DFT results

With DFT-LDA, we obtain for a Ga2FeY8(110) slab (space group C2/m, no. 12) (14.3 Å thick layer) an E_vac − EF of 3.33 eV. Calculations on a Ru5Nb2Ta(100) slab (space group Pbam, no. 55) (8.1 Å thick layer) with r2SCAN meta-GGA yield an average nearest-neighbour interatomic distance of 2.559 angstrom, a height difference between the highest and lowest nuclei in the film of 6.990 angstrom and a minimum atomic pair distance r_min of 2.425 angstrom. Calculations on In2GaScN4 (space group Pm, no. 6) with GGA-PBEsol yield a calculated band-gap energy of 1.11 eV. Calculations on the v_Ir⁰ defect in Zn4IrY (space group F-43m, no. 216) (24-atom simulation cell, with respect to the elemental phases) with r²SCAN+rVV10 (remark: doubtful) yield a formation enthalpy of 3.07 eV.